Calculated properties

Formula & Space group & Method & Remark & Formation energy [eV per atom] \\
\hline
MgSe2 & Pnnm & PET-OMat-S (machine-learned potential) & - & -0.80 \\
Nb$_{2}$VC$_{3}$ & P4/mmm & OFR2 & doubtful: it includes the strain energy of another functional's geometry & -0.61 \\